First-principles data

octafluorocyclobutane adsorbed on bare Si(100), with buckled dimers (p(2×2)) (not dissociated, surface concentration 0.85E14 cm-2) was studied in r²SCAN+rVV10 (remark: at best metastable, as a reacted form is lower in r2SCAN+rVV10), where its shortest adsorbate-surface F(ads)···Si(surf) contact (non-bonded) equals 3.17 Å.